Calculated properties

According to HSE06 on r2SCAN geometries, an O atom (bonded to 3 In and 1 Zn; 3.60 Å from the defect) at an O vacancy holding one H (charge +1; as H on metal; the missing O was bonded to 2 In and 2 Zn; nearest metals Zn at 1.7 Å, Zn at 2.0 Å, In at 2.1 Å, In at 3.0 Å and In at 3.5 Å) in a-InGaZnO4 model prepared by cooling at 270 K/ps (remark: such values missed their lab check; a learned potential made the glass) has a nuclear quadrupole coupling constant C_Q of ¹⁷O of 3.64 MHz.

At the DFT-r2SCAN level, an O atom (bonded to 3 In and 1 Zn; 3.51 Å from the defect) at interstitial H (charge -1; as a hydroxyl; nearest metals Zn at 2.7 Å, In at 2.7 Å, In at 2.8 Å, Zn at 2.8 Å and In at 3.0 Å) in amorphous In-Zn oxide (In:Zn = 1:1) (remark: such values missed their lab check; a learned potential made the glass; it may ionize in a larger cell; metals trap two of the electrons, and in HSE06 such forms are almost never as stable as charge +1; includes a lasting rearrangement of the glass) shows a nuclear quadrupole coupling constant C_Q of ¹⁷O of 2.34 MHz and an electric field gradient asymmetry parameter of 0.44.

At the DFT-r2SCAN level, an O atom (bonded to 2 In and 1 Zn; 2.89 Å from the defect) at an O vacancy (charge +2; the missing O was bonded to 3 In and 1 Zn; nearest metals In at 2.4 Å, In at 2.4 Å, In at 2.5 Å, Zn at 2.5 Å and Zn at 3.2 Å) in amorphous mixed oxide of indium, gallium and zinc in the atomic proportions 4:1:1 (remark: such values missed their lab check; a learned potential made the glass) shows a nuclear quadrupole coupling constant C_Q of ¹⁷O of 5.72 MHz and an electric field gradient asymmetry parameter of 0.42.

At the HSE06 on r2SCAN geometries level, an O atom (bonded to 1 Ga and 3 Zn at 1.87 to 2.33 Å) in amorphous Ga-Zn-O with Ga:Zn = 1:1 (no defects, quench #2) (remark: such values missed their lab check; a learned potential made the glass; the sign means little, as η is near 1) shows a nuclear quadrupole coupling constant C_Q of ¹⁷O of 3.78 MHz.

At the HSE06 on r2SCAN geometries level, an O atom (bonded to 4 In; 2.82 Å from the defect) at an O vacancy holding two H (charge 0; as two H on metals; the missing O was bonded to 2 In and 2 Zn; nearest metals Zn at 2.0 Å, In at 2.1 Å, In at 2.2 Å, Zn at 2.5 Å and Zn at 3.4 Å) in amorphous mixed oxide of indium, gallium and zinc in the atomic proportions 2:1:1 (remark: such values missed their lab check; a learned potential made the glass) shows a nuclear quadrupole coupling constant C_Q of ¹⁷O of 2.32 MHz.

At the DFT-r2SCAN level, an O atom (bonded to 1 In and 3 Zn; 3.47 Å from the defect) at an O vacancy holding one H (charge +1; as H on metal; the missing O was bonded to 1 In and 3 Zn; nearest metals Zn at 1.9 Å, Zn at 1.9 Å, Zn at 2.5 Å, In at 2.7 Å and In at 3.3 Å) in amorphous In-Zn oxide (In:Zn = 1:3) (remark: such values missed their lab check; a learned potential made the glass; the structure isn't a minimum in HSE06) shows a nuclear quadrupole coupling constant C_Q of ¹⁷O of -1.77 MHz and an electric field gradient asymmetry parameter of 0.87.

At the LAK on r2SCAN geometries level, an O atom (bonded to 4 In; 2.44 Å from the defect) at an O vacancy holding two H (charge +2; as one H on metal and a hydroxyl; the missing O was bonded to 3 In; nearest metals In at 2.1 Å, In at 2.5 Å, Zn at 2.8 Å, In at 2.9 Å and Zn at 3.4 Å) in amorphous mixed oxide of indium, gallium and zinc in the atomic proportions 4:2:3 (remark: such values missed their lab check; a learned potential made the glass) shows a nuclear quadrupole coupling constant C_Q of ¹⁷O of 2.69 MHz.

At the LAK on r2SCAN geometries level, an O atom (bonded to 2 In and 2 Ga; 2.55 Å from the defect) at an O vacancy holding one H (charge +1; as H on metal; the missing O was bonded to 1 In and 3 Ga; nearest metals Ga at 2.0 Å, In at 2.3 Å, Ga at 2.4 Å, Ga at 2.9 Å and In at 3.6 Å) in amorphous In-Ga-O with In:Ga = 1:5 (remark: such values missed their lab check; a learned potential made the glass) shows a nuclear quadrupole coupling constant C_Q of ¹⁷O of -3.28 MHz.

According to LAK on r2SCAN geometries, an O atom (bonded to 1 In, 1 Ga and 2 Zn at 1.88 to 2.35 Å) in amorphous mixed oxide of indium, gallium and zinc in the atomic proportions 3:1:2 (no defects, quench #7) (remark: such values missed their lab check; a learned potential made the glass) has a nuclear quadrupole coupling constant C_Q of ¹⁷O of 3.00 MHz.

At the HSE06 on r2SCAN geometries level, an O atom (bonded to 1 In, 1 Ga and 1 Zn at 1.82 to 2.09 Å) in amorphous mixed oxide of indium, gallium and zinc in the atomic proportions 1:1:2 (no defects, quench #6) (remark: such values missed their lab check; a learned potential made the glass) shows a nuclear quadrupole coupling constant C_Q of ¹⁷O of 4.87 MHz.

According to DFT-r2SCAN, an O atom (bonded to 2 Ga and 1 Zn; 3.07 Å from the defect) at an O vacancy (charge +2; the missing O was bonded to 1 Ga and 3 Zn; nearest metals Zn at 2.2 Å, Ga at 2.5 Å, Zn at 2.6 Å, Zn at 2.7 Å and Zn at 3.4 Å) in amorphous mixed oxide of indium, gallium and zinc in the atomic proportions 1:3:6 (remark: such values missed their lab check; a learned potential made the glass) has a nuclear quadrupole coupling constant C_Q of ¹⁷O of 5.37 MHz and an electric field gradient asymmetry parameter of 0.75.

At the DFT-r2SCAN level, an O atom (bonded to 2 Ga and 1 Zn at 1.80 to 2.02 Å) in amorphous Ga-Zn oxide (Ga:Zn = 2:1) (defect-free, quenched sample 2) (remark: such values missed their lab check; a learned potential made the glass) shows a nuclear quadrupole coupling constant C_Q of ¹⁷O of -4.83 MHz and an electric field gradient asymmetry parameter of 0.76.